{"formula": "ordered AgIn₀.₅Al₀.₅Se₂", "sg": "I4̄", "xc": "r2SCAN+SOC", "remark": "The undoped crystal's own electrons and holes change the coefficient by 10 μV/K or more up to 10¹⁸ per cm³ at 900 K, and the second set's often at heavier doping and lower temperature too. Those values hang on the gap, and on giving electrons and holes the same relaxation time. r2SCAN usually makes a gap too narrow. HSE06 gives these bands a gap of 1.57 eV", "thermopower S (undoped, a direction, 600 K) [uV/K]": -683, "thermopower S (undoped, a direction, 900 K) [uV/K]": -461, "thermoelectric power of the undoped crystal parallel to the c axis at 600 K [uV/K]": -670, "thermoelectric power of the undoped crystal parallel to the c axis at 900 K [uV/K]": -464}
{"formula": "ordered Cd₀.₅Zn₀.₅Te₀.₇₅Se₀.₂₅", "sg": "C2", "xc": "HSE06+SOC", "S_undoped(900 K) [uV/K]": -565}
{"formula": "BaZnPF", "sg": "P4/nmm", "xc": "HSE06+SOC", "thermopower S (undoped, a direction, 600 K) [uV/K]": -419, "thermopower S (undoped, a direction, 900 K) [uV/K]": -258, "thermoelectric power of the undoped crystal parallel to the c axis at 600 K [uV/K]": -1044, "thermoelectric power of the undoped crystal parallel to the c axis at 900 K [uV/K]": -692}
{"formula": "Pd₄ZrHf₂Sb₄", "sg": "I4̄2m", "xc": "r2SCAN+SOC", "remark": "The undoped crystal's own electrons and holes change the coefficient by 10 μV/K or more up to 10¹⁹ per cm³ at 900 K, and the second set's often at heavier doping and lower temperature too. Those values hang on the gap, and on giving electrons and holes the same relaxation time. HSE06 gives these bands a gap of 0.93 eV", "S_undoped(600 K) [uV/K]": 46, "S_undoped(900 K) [uV/K]": 9}
{"formula": "MgZn7O8", "sg": "P3m1", "xc": "r2SCAN+SOC", "thermopower S (undoped, a direction, 900 K) [uV/K]": -675, "thermoelectric power of the undoped crystal parallel to the c axis at 900 K [uV/K]": -719}
{"formula": "Ag₂SO₄", "sg": "I4̄2m", "xc": "r2SCAN+SOC", "S_undoped(900 K) [uV/K]": -342}
{"formula": "NdSeF", "sg": "P4/nmm", "xc": "HSE06", "S_undoped(900 K) [uV/K]": -215}
{"formula": "LaCa₃P₂N", "sg": "Immm", "xc": "r2SCAN+SOC", "remark": "The undoped crystal's own electrons and holes change the coefficient by 10 μV/K or more up to 10¹⁸ per cm³ at 900 K, and the second set's often at heavier doping and lower temperature too. Those values hang on the gap, and on giving electrons and holes the same relaxation time. r2SCAN usually makes a gap too narrow. HSE06 gives these bands a gap of 1.41 eV", "S_undoped(600 K) [uV/K]": -89, "S_undoped(900 K) [uV/K]": -32}